Computed values

According to r²SCAN, Ta4BaO6 [P4/mmm] has an elastic constant C33 of 339.3 GPa, an elastic constant C44 of 113.3 GPa, a Poisson's ratio (Hill average) of 0.245, a longitudinal speed of sound in a polycrystal of 6.016 km/s, a transverse speed of sound in a polycrystal of 3.498 km/s and an elastic Debye temperature of 490.6 K. At the MACE-MPA-0 (machine-learned potential) level, Zn3Mg2Se4Te [Imm2] shows a shear modulus (Hill average) of 19.91 GPa, a Young's modulus (Hill average) of 52.55 GPa, a Poisson's ratio (Hill average) of 0.320, a longitudinal speed of sound in a polycrystal of 4.159 km/s, a transverse speed of sound in a polycrystal of 2.140 km/s and an elastic Debye temperature of 239.9 K. According to GGA-PBEsol, Al2LuLaO6 [P4/mmm] has a mean electron effective mass of 0.49 m_e. At the r²SCAN level, LuOH [R-3m] shows an elastic constant C13 of 79.57 GPa, an elastic constant C33 of 207.6 GPa, an elastic constant C44 of 64.21 GPa, a Poisson's ratio (Hill average) of 0.301, a longitudinal speed of sound in a polycrystal of 4.857 km/s and a transverse speed of sound in a polycrystal of 2.590 km/s. At the r²SCAN level, Zr2HfSiC4 [P3m1] (at a pressure of 10 GPa) shows a theoretical band gap of 0.92 eV. According to revTPSS, In2AgAuNi2 [Amm2] (remark: doubtful: it includes the strain energy of another functional's geometry) has a formation energy of -0.03 eV/atom. According to r²SCAN, a sheet of PbI2 has a lattice constant a of 4.626 Å, a mean distance to the nearest neighbour of 3.256 Å, a height between the outermost atoms of 3.726 Å, a shortest distance from Pb to its first shell of neighbours of 3.256 Å and a longest distance from Pb to its first shell of neighbours of 3.256 Å. At the r²SCAN level, Sn3Pd2U [P6/mmm] (remark: not the ground state) shows a formation energy of -0.25 eV/atom.